Simulation summary

According to DFT-PBEsol, MnCo5 intermetallic (space group P4/mmm) (remark: doubtful) has an elastic tensor component C13 of 186.6 GPa, an elastic tensor component C33 of 341.0 GPa, an elastic tensor component C44 of 188.1 GPa, a largest atomic spin magnetic moment of 1.642 Bohr magnetons, a Poisson's ratio from the Hill-averaged bulk and shear moduli of 0.269 and a speed of sound (longitudinal, polycrystalline) of 6.623 km/s.
According to DFT-PBEsol, LaNiCuGa intermetallic (space group R3m) has an elastic tensor component C13 of 56.79 GPa, an elastic tensor component C33 of 114.3 GPa, an elastic tensor component C44 of 24.15 GPa, a Poisson's ratio from the Hill-averaged bulk and shear moduli of 0.330, a speed of sound (longitudinal, polycrystalline) of 4.220 km/s and a polycrystalline shear wave velocity of 2.128 km/s.